Calculated properties

Calculations on the (112) surface of VNiSi [Pnma] with DFT (r2SCAN) yield a work function φ of 4.73 eV.

Calculations on a Zr3Ge2(310) slab [P4/mbm] with r²SCAN+rVV10 yield a work function φ of 3.86 eV.